Computed values

the decomposition of HCOOH* to HCOO* + H* over Ru(0001) in the presence of coadsorbed cyclopentadienyl (Cp) at 1.3 nm⁻² (lateral cell area: 1.59 nm²) was studied in r2SCAN+rVV10//rev-vdW-DF2 (remark: the same calculation in rev-vdW-DF2 missed its lab check on clean surfaces' barriers; the clean surface's cell may differ in width), where its ETS(covered) − ETS(clean), both relative to the gas phase equals -0.12 eV.